DFT results

formula	case	method	remark	result
unsupported 8-cation-layer (110) slab cleaved from ferroelectric o-HfO₂ (Pca21)	polar axis [001], H₂O-covered surfaces (1 H₂O/36 Å² each)	r²SCAN+rVV10	not checked against measurements	normalised mid-film polar displacement δ/δ_bulk along the bulk displacement direction 92 %; mid-film cation–anion polar displacement (in-plane magnitude) 0.265 angstrom; mid-film cation–anion polar displacement (out-of-plane magnitude) 0.000 angstrom
a free-standing (110) film of 8 cation layers cut from polar orthorhombic (Pca21) Hf0.5Zr0.5O2	polar axis c, Hf and Zr in alternate planes, in-plane lattice relaxed, with areas as cut, bare	r²SCAN+rVV10	not checked against measurements	normalised mid-film polar displacement δ/δ_bulk along the bulk displacement direction 95 %; mid-film cation–anion polar displacement (in-plane magnitude) 0.275 angstrom; mid-film cation–anion polar displacement (out-of-plane magnitude) 0.000 angstrom
a free-standing (101) film of 8 cation layers cut from polar orthorhombic (Pca21) ZrO2	polar axis c, with 2 × (O replaced by 2 F) on each face per 37 Å² cell	r²SCAN+rVV10	not checked against measurements; it may have no barrier to the lower form; only metastable	normalised mid-film polar displacement δ/δ_bulk along the bulk displacement direction 60 %; mid-film cation–anion polar displacement (in-plane magnitude) 0.162 angstrom; cation off-centring towards the positive face, measured relative to the anions at the film centre 0.085 angstrom